Compound; Case; Theory; Remark; I_IR per cell (in-plane, x + y) [km/mol]
hydrogen-terminated silicon (100)-(2×1) with one hydrogen atom at each end of every dimer; "band of the C-H stretch of CH2 bonded to C and N (the lower in wavenumber of 2 such; one mode per cell) at the reacting site after the step Si-H* + Hf(NEtMe)4 → Si-NEtMe* + HfH(NEtMe)3, 1.2 nm² cell"; PBEsol; "not checked against measurements; the product may have lower forms; rough, from few k-points"; 160